DFT results

Compound & System & Method & Remark & ¹¹⁵In nuclear quadrupole coupling constant (C_Q) [MHz] \\
\hline
low-density non-crystalline InGaZnO₄ (mass density 4.75 g/cm³) & In atom (bonded to 5 O; 2.63 Å from the defect) at interstitial H (charge -1; as H on metal; nearest metals Ga at 1.6 Å, In at 2.6 Å, Zn at 2.7 Å, In at 3.4 Å and Ga at 3.6 Å) & LAK on r²SCAN geometries & such values missed their lab check, which had only other elements; a learned potential made the glass; usually not the lowest form at this charge & -207 \\